First-principles data

Task: estimate the GGA-PBEsol result for a two-dimensional (2D) nanosheet of SSeZr (in-plane ε_xx = ε_yy = +1%).
Answer: directionally averaged hole effective mass (harmonic mean) 0.196 m0, energy relative to the unstrained structure 1.704 meV atom⁻¹ and average in-plane stress σ_2D (+ tensile, − compressive) 0.847 N/m

Q: What does r2SCAN meta-GGA give for AsNa4PZn (R3m, no. 160)?
A: The directionally averaged hole effective mass (harmonic mean) is 0.810 m0.

Task: estimate the GGA-PBEsol result for CaO2Zn (R3m, no. 160) (ordering with R3m symmetry, 38% of pairs unlike) (remark: doubtful).
Answer: directionally averaged hole effective mass (harmonic mean) 1.207 m0

Task: estimate the GGA-PBE result for BaHf2O6Sn (Pmm2, no. 25) (remark: doubtful).
Answer: directionally averaged hole effective mass (harmonic mean) 2.719 m0

Task: estimate the GGA-PBE result for HfO9Sr3Ti2 (P4/mmm, no. 123).
Answer: directionally averaged hole effective mass (harmonic mean) 1.242 m0

Q: What does GGA-PBEsol give for BiLiO7V2 (C2, no. 5) (-0.8% [001] uniaxial strain)?
A: The directionally averaged hole effective mass (harmonic mean) is 1.388 m0, the energy relative to the unstrained structure is 0.257 meV atom⁻¹ and the applied uniaxial stress (σ > 0 for tension) is -0.646 GPa.

Q: What does TASK give for MoSSe3W (P3m1, no. 156) (+3% isotropic strain within the (0001) plane) (remark: doubtful: the gap is so narrow that the bands may be inverted)?
A: The directionally averaged hole effective mass (harmonic mean) is 0.649 m0.

Q: What does GGA-PBEsol give for HfO6Pb2Sn (P4/mmm, no. 123) (under 10 GPa pressure)?
A: The directionally averaged hole effective mass (harmonic mean) is 0.461 m0.

Q: What does PW91 give for BaCu2O2 (I41/amd, no. 141) (-4.5% isotropic strain within the (100) plane)?
A: The directionally averaged hole effective mass (harmonic mean) is 0.771 m0.

Task: estimate the rSCAN result for MgS3Se2Zn4 (R3m, no. 160) (-2.4% isotropic strain within the (0001) plane).
Answer: directionally averaged hole effective mass (harmonic mean) 0.416 m0

Task: estimate the GGA-PBE result for GeHfO4 (P-421m, no. 113).
Answer: directionally averaged hole effective mass (harmonic mean) 2.013 m0

Q: What does GGA-PBE give for Cd3PbSeTe4Zn (C222, no. 21) (remark: doubtful: the gap is so narrow that the bands may be inverted)?
A: The directionally averaged hole effective mass (harmonic mean) is 0.557 m0.

Q: What does GGA-PBEsol give for AlBGaN3 (P3m1, no. 156) (under 7.5 GPa pressure)?
A: The directionally averaged hole effective mass (harmonic mean) is 0.588 m0.

Task: estimate the DFT-LDA result for AlCu2InO4 (C2/m) (remark: doubtful).
Answer: directionally averaged hole effective mass (harmonic mean) 3.092 m0

Q: What does PBE+D3(BJ) give for ordered W0.75Mo0.25Se2 (Pmm2, no. 25) (-1.5% [010] uniaxial strain)?
A: The directionally averaged hole effective mass (harmonic mean) is 0.793 m0, the energy relative to the unstrained structure is 1.098 meV atom⁻¹ and the applied uniaxial stress (σ > 0 for tension) is -1.135 GPa.

Q: What does r²SCAN+D3(BJ)-ATM give for F6SnZn (Pm, no. 6) (remark: doubtful)?
A: The directionally averaged hole effective mass (harmonic mean) is 8.216 m0.

Task: estimate the GGA-PBEsol result for Ga2AlAs3 (Cm).
Answer: directionally averaged hole effective mass (harmonic mean) 0.117 m0 and relative energy vs. Imm2 ordering -0.276 meV atom⁻¹

Q: What does r2SCAN meta-GGA give for NaSbO3 (Cmcm) (remark: doubtful)?
A: The directionally averaged hole effective mass (harmonic mean) is 1.429 m0.

Q: What does DFT-LDA give for Br6Cs2GeSn (P4/m, no. 83) (+2.4% isotropic strain within the (100) plane)?
A: The directionally averaged hole effective mass (harmonic mean) is 0.051 m0.

Task: estimate the GGA-PBE result for BiCl2F2Na (P4mm, no. 99) (remark: doubtful).
Answer: directionally averaged hole effective mass (harmonic mean) 4.142 m0

Q: What does DFT-LDA give for ordered AlP0.2As0.8 (I-4, no. 82)?
A: The directionally averaged hole effective mass (harmonic mean) is 0.259 m0.

Q: What does vdW-DF-cx give for BClN2Sn (I-4m2, no. 119) (remark: doubtful)?
A: The directionally averaged hole effective mass (harmonic mean) is 1.512 m0.

Q: What does WC give for ordered Ga0.5Al0.5Sb (P-4m2, no. 115)?
A: The directionally averaged hole effective mass (harmonic mean) is 0.095 m0, the G_Hill is 30.05 GPa, the Hill Young's modulus E_H is 76.00 GPa, the C11 is 99.45 GPa and the C12 is 22.32 GPa.

Task: estimate the optB88-vdW result for AlBN2 (Amm2, no. 38) (under 2 GPa pressure).
Answer: directionally averaged hole effective mass (harmonic mean) 1.127 m0

Q: What does r2SCAN meta-GGA give for BaSrZr2O6 (P4/mmm) (remark: doubtful)?
A: The directionally averaged hole effective mass (harmonic mean) is 1.286 m0.

Q: What does rev-vdW-DF2 give for ordered WS1.5Se0.5 (Imm2, no. 44)?
A: The directionally averaged hole effective mass (harmonic mean) is 0.750 m0.

Task: estimate the GGA-PBEsol result for W3MoSe12 (P4).
Answer: directionally averaged hole effective mass (harmonic mean) 0.603 m0

Task: estimate the GLLB-SC result for cubic perovskite CsCdF3 (Pm-3m) (+3.6% uniaxial strain along [001], other dimensions held) (remark: doubtful).
Answer: directionally averaged hole effective mass (harmonic mean) 0.781 m0

Q: What does GFN1-xTB (tight binding) give for MoS2Se2W (Pm, no. 6) (-0.5% isotropic strain within the (001) plane)?
A: The directionally averaged hole effective mass (harmonic mean) is 1.024 m0, the energy relative to the unstrained structure is 0.557 meV atom⁻¹ and the average in-plane normal stress (+ tensile, − compressive) is -0.983 GPa.

Task: estimate the DFT-LDA result for anhydrite (CaO4S) (Cmcm, no. 63) (-1.6% [100] uniaxial strain).
Answer: directionally averaged hole effective mass (harmonic mean) 2.919 m0, energy relative to the unstrained structure 1.566 meV atom⁻¹ and applied uniaxial stress (σ > 0 for tension) -2.643 GPa

Q: What does GGA-PBE give for monoclinic HfO2 (P21/c)?
A: The directionally averaged hole effective mass (harmonic mean) is 2.401 m0.

Task: estimate the SCAN result for TaVO5 (Pmn21).
Answer: directionally averaged hole effective mass (harmonic mean) 2.199 m0